First-principles data

Compound  Space group  Functional  Remark  Result
tetragonal HfH$_2$(101)/triclinic CaGe$_2$O$_5$(100) stack  -  r2SCAN+rVV10  -  shortest distance across 2.09 Å; interface dipole -1.86 eV
orthorhombic GdScO$_3$(110)/hexagonal ZnO(10$\bar{1}$0) heterojunction  -  r2SCAN+rVV10 with HSE06 band edges  4f levels left out  valence offset (film less substrate) -1.02 eV; conduction offset (film less substrate) 2.74 eV
c-BN(001)/Cu$_2$As interface  -  r2SCAN with HSE06 band edges  this method failed its lab check  electron barrier 3.26 eV; hole barrier 2.52 eV
trigonal Ca(OH)$_2$(0001)/cubic Cu(100) stack  -  r2SCAN+rVV10  an idealized interface; this method failed its lab check  inverse interface capacitance with relaxed ions -14.2 m²/F; added equivalent oxide thickness with relaxed ions -4.9 Å
1L-Mo$_{0.25}$W$_{0.75}$S$_2$/1L-MoSi$_2$N$_4$  -  r2SCAN+rVV10 with HSE06 band edges  -  electron barrier from the lower sheet into the upper -0.337 eV
ZnSnSb$_2$ (zinc tin antimonide)  I$\bar{4}$2d, no. 122  HSE  a coarse k-mesh leaves it low  electronic permittivity 11.8
P63/mmc Ta4AlC3(0001) on Immm Sr2PdO3(001)  -  r2SCAN+rVV10 with HSE06 band edges  this method failed a lab check: a barrier's change between two metals on one substrate  electron barrier 0.65 eV; hole barrier 1.38 eV
HfGa2 on Si(110)  -  r2SCAN with HSE06 band edges  this method failed its lab check  electron barrier 0.34 eV; hole barrier 0.78 eV